Calculated properties

1. BaLaAgS3 (space group No. 63): r²SCAN and r²SCAN+rVV10 optical dielectric constant 5.76, ionic dielectric constant ε_ion 8.82, index of refraction (n) 2.40, optical anisotropy Δn 0.153, normal-incidence reflectance below the band gap 0.170, αel 22.7 Å³ per formula unit
2. zinc-blende ZnS (space group No. 216), conduction electrons: r²SCAN + spin-orbit coupling maximum PF/τ at 300 K 1.8 ×10¹⁰ W/(m K² s), maximum PF/τ at 600 K 4.9 ×10¹⁰ W/(m K² s), maximum PF/τ at 900 K 8.8 ×10¹⁰ W/(m K² s)